V9MoW in Cm, external pressure of 1.5 GPa by PBEsol -> DOS near EF (about ±0.4 eV) 1.339 states/eV per atom
Au3AlSbBi in P21/m by r2SCAN -> DOS near EF (about ±0.4 eV) 0.345 states/eV per atom
NbPt4Se8Te2 in P3m1, +2.4% biaxial strain in the (0001) plane by LDA -> DOS near EF (about ±0.4 eV) 0.392 states/eV per atom
Hf4Fe4Ir2Rh2AlIn3 in Fmm2 by r2SCAN-L -> DOS near EF (about ±0.4 eV) 0.333 states/eV per atom
HfRhPb in Pnma, +0.75% uniaxial strain along [100] by HSE06 -> DOS near EF (about ±0.4 eV) 0.453 states/eV per atom
NbSn3Se7Te in P3m1 by r2SCAN -> DOS near EF (about ±0.4 eV) 0.499 states/eV per atom
In6C3N2 in R-3m by optB86b-vdW -> DOS near EF (about ±0.4 eV) 0.114 states/eV per atom
manganese diboride in P6/mmm by WC -> DOS near EF (about ±0.4 eV) 0.272 states/eV per atom, maximum local spin moment 2.144 μB, E_MCA (positive: easy axis, negative: easy plane) -0.025 meV per atom, MAE per unit volume (positive for easy-axis anisotropy) -0.538 MJ/m³, μ_orb of the most magnetic element 0.012 μB [experiment: ordered moment 2.6 μB (for Mn, 77 K)]
V12PbAs3 in Fm-3 by r2SCAN -> DOS near EF (about ±0.4 eV) 0.804 states/eV per atom
RhN2 in Pnnm by SCAN+rVV10 -> DOS near EF (about ±0.4 eV) 0.458 states/eV per atom
Ti2VReS8 in Imm2 by TASK -> DOS near EF (about ±0.4 eV) 0.289 states/eV per atom
LaAuTiO4 in P4/nmm, external pressure of 9 GPa by AM05 -> DOS near EF (about ±0.4 eV) 0.108 states/eV per atom
Cd4MnPd5 in P4/mmm, no spin by v2-sregTM -> DOS near EF (about ±0.4 eV) 0.703 states/eV per atom
MgMnRu4Ga2 in P4/mmm, P4/mmm order with 33% unlike pairs by PBEsol -> DOS near EF (about ±0.4 eV) 0.882 states/eV per atom, spin polarization near EF 16.52 %, maximum local spin moment 2.552 μB, energy relative to the P4/mmm ordering with 100% unlike pairs 44.35 meV per atom
MnZn in P4/mmm, moments aligned ↑↑↓ by mBEEF -> DOS near EF (about ±0.4 eV) 0.764 states/eV per atom, spin polarization near EF -32.09 %, maximum local spin moment 4.026 μB [experiment: Mn0.50Zn0.50 (alloy, β1, CsCl type, Pm-3m): ordered moment 3.4 μB (for Mn, canted, total Mn moment, neutron diffraction)]
Ti8Fe6IrPt in I4/mmm, (110) biaxial strain, ε = -3% by HSE12s -> DOS near EF (about ±0.4 eV) 0.385 states/eV per atom